Computed values

Crystal, Space group, Case, experimental value, Functional, Result
Ga2Al4P3Sb3, "P-4m2, tetragonal", P-4m2 order with 44% unlike pairs, -, HSE06, calculated Eg^dir 1.138 eV; relative energy vs. the P-4m2 ordering with 22% heteroatomic pairs 0.607 meV atom⁻¹
Mg2TiS4, "P-3m1, trigonal", -, -, DD-RSH-CAM, calculated Eg^dir 2.908 eV
TiPt2S2Se4, "Cm, monoclinic", -, -, TASK, calculated Eg^dir 0.933 eV
Cd2Zn5S4Se3, "R3m, rhombohedral", -, -, HSE06, calculated Eg^dir 1.842 eV
CdMg7S6Se2, "P3m1, trigonal", +1% biaxial strain in the (0001) plane, -, HSE06, calculated Eg^dir 3.425 eV; orientationally averaged effective hole mass (harmonic average) 0.698 m_0; ΔE vs. the undeformed cell 1.453 meV atom⁻¹; average of the two in-plane principal stresses (tension taken as positive) 1.014 GPa
C4H2N4S4, C2/c, -, -, HSE06+D3, calculated Eg^dir 4.566 eV
CdTeMoO6, "P-421m, tetragonal", -, band gap = 3.59 eV (tetragonal), PBE0, calculated Eg^dir 5.176 eV
SrPb2SnTe3S, "Pm, monoclinic", on the lattice of CaPb2SnTe3S, -, mTASK, calculated Eg^dir 1.414 eV
K2CaCd2Te4, C2/m, on the lattice of K2SrCd2Te4, -, HSE06, calculated Eg^dir 2.095 eV
Zn3SiS2F6, "P-3m1, trigonal", -, -, DD-r2SCANH, calculated Eg^dir 6.188 eV
Bi3SbV4O16, P2, "+1.6% biaxial strain in the (100) plane, other dimensions held", -, HSE06, calculated Eg^dir 3.121 eV
ZnGeP2, "Aem2, orthorhombic", -, "ZnGeP2 (chalcopyrite, I-42d): smallest direct gap = 2.37 eV (300 K, A transition, pseudodirect material)", B1WC, calculated Eg^dir 1.089 eV